Simulation summary

4H polytype SiC(11-20), adsorbed Cl coverage 18.6 nm⁻² on the initially clean surface, 1.07 nm² surface cell by HSE06//r²SCAN+rVV10 (remark: a rebuilt layer, which a real surface needn't reach; r2SCAN+rVV10 missed its lab check on level shifts) => shift of the vacuum level from the unmodified surface (against the potential deep in the slab) -0.01 eV
reorganized form of the bare monoclinic ZrO2 (001) facet after removal of 0.9 O/nm² and addition of 2 Br in place of each, 1.07 nm² surface cell by HSE06//r²SCAN+rVV10 => shift of the vacuum level from the unmodified surface (against the potential deep in the slab) 0.33 eV